According to DFT-LDA, wurtzite AlN alloyed with Zn and Si at 16.7% and 16.7% of the cation sites, respectively (film orientation (0001), -3% biaxial strain, Al32Zn8Si8N48 simulation cell, one quasi-random structure) (remark: not checked against measurements) has a c-axis longitudinal acoustic velocity with piezoelectric stiffening of 10.82 km s⁻¹. According to HSE06 hybrid DFT, wurtzite Ga0.75Sc0.25N with 4.17% B on the cation sublattice (0 GPa, Ga34Sc12B2N48 quasirandom supercell, single configuration) (remark: not checked against measurements) has a c-axis longitudinal acoustic velocity with piezoelectric stiffening of 7.41 km s⁻¹. According to DFT-LDA, O-doped wurtzite Al0.75Sc0.25N with O on 12.5% of anion sites and charge-compensating vacancies on 4.17% of cation sites (0 GPa, Al34Sc12N42O6 quasirandom supercell, single configuration) has a c-axis longitudinal acoustic velocity with piezoelectric stiffening of 8.87 km s⁻¹. At the r2SCAN meta-GGA level, wurtzite GaN with Ca on 16.7% of the cation sites and Nb on 8.33% of the cation sites (stress-free, one quasi-random Ga36Ca8Nb4N48 cell) (remark: not checked against measurements) shows a c-axis longitudinal acoustic velocity with piezoelectric stiffening of 6.94 km s⁻¹. According to r2SCAN meta-GGA, wurtzite AlN alloyed with Mg and Hf at 8.33% and 8.33% of the cation sites, respectively (film orientation (0001), 0% biaxial strain, Al40Mg4Hf4N48 simulation cell, one quasi-random structure) (remark: not checked against measurements) has a c-axis longitudinal acoustic velocity with piezoelectric stiffening of 9.17 km s⁻¹. At the r2SCAN+rVV10 level, Al0.67Sc0.33N in the wurtzite structure with 2.08% of its cations and 2.08% of its nitrogen atoms removed to form compensating vacancies (0 GPa, Al31Sc16N47 quasirandom supercell, single configuration) shows a c-axis longitudinal acoustic velocity with piezoelectric stiffening of 8.45 km s⁻¹. According to DFT (PBEsol), wurtzite GaN alloyed with Mg and Ti at 25% and 25% of the cation sites, respectively (0 GPa, Ga24Mg12Ti12N48 quasirandom supercell, single configuration) (remark: not checked against measurements) has a c-axis longitudinal acoustic velocity with piezoelectric stiffening of 7.28 km s⁻¹. According to r2SCAN meta-GGA, wurtzite GaN with Ca on 8.33% of the cation sites and Zr on 8.33% of the cation sites (stress-free, one quasi-random Ga40Ca4Zr4N48 cell) (remark: not checked against measurements) has a c-axis longitudinal acoustic velocity with piezoelectric stiffening of 7.32 km s⁻¹.